DFT results

Crystal, Case, Functional, Remark, Passivation reaction energy (negative if exothermic) exchanging atoms with graphite and H2 molecules (Fermi level at mid-gap of Si) [eV], "Passivation energy with CH4, releasing 1/2 H2 (negative if exothermic, Fermi level at Si midgap) [eV]"
SiO2 on (001)-oriented Si (structure model 3), "Si dangling bond (backed by three Si, a centre of the Pb family) with added CH3 near the interface, 0.9 Å from interface 1 on the Si side", r2SCAN meta-GGA, "one site in one model; the site was built around H, so may be tight; a lower structure may be missing; its depth differs with its charge; not checked against measurements", -1.84, -0.60